Simulation summary

- Al$_2$AsSb in No. 156, (11-20) facet, 6.3 Å thick layer: PBEsol specific surface energy 0.63 J/m^2